DFT results

With r²SCAN on HSE06 geometries, we obtain for Pb on Hf's site in monoclinic HfO2 (P21/c) (charge +1, spin 1/2, about C1 symmetry, nucleus: O with 3 Hf at 2.05 to 2.13 Å, 2.66 Å from the atom with the most spin) (remark: the sign means little, as η is near 1) a quadrupole coupling eQVzz/h of ¹⁷O of 0.77 MHz.